First-principles data

δ-AuSn (10-10) surface (P63/mmc), d_slab = 11.3 Å by PBE+D3(BJ) (remark: doubtful: it includes the strain energy of another functional's geometry) → surface energy 0.95 J/m²
silver chromium disulfide (11-20) surface (R3m), d_slab = 3.5 Å by DFT-LDA (remark: doubtful: it includes the strain energy of another functional's geometry) → surface energy 0.72 J/m²
bcc iron (0 0 1) surface, d_slab = 15.6 Å by GGA-PBE → surface energy 2.48 J/m² [measured: Fe (Im-3m): mean surface energy 2.1 J/m² (generally measured just below the melting point)]
ordered Hf0.5Ti0.5O2 (1 0 0) surface (C2/m), d_slab = 18.1 Å by SevenNet-l3i5 (machine-learned potential) → surface energy 0.87 J/m²
LaCu2Sn2 (1 0 0) surface (P4/nmm), d_slab = 4.5 Å by r²SCAN (remark: doubtful: it includes the strain energy of another functional's geometry) → surface energy 0.96 J/m²
In2SbBi (0 1 0) surface (P21/m), d_slab = 4.8 Å by GGA-PBE (remark: doubtful: it includes the strain energy of another functional's geometry) → surface energy 0.23 J/m²
ScPO4 (I-4), (100) surface, 14.3 Å film by MACE-MPA-0 (machine-learned potential) → surface energy 0.86 J/m²
MnP-type tungsten phosphide (1 0 0) surface, d_slab = 14.2 Å by rSCAN (remark: doubtful: it includes the strain energy of another functional's geometry) → surface energy 2.37 J/m²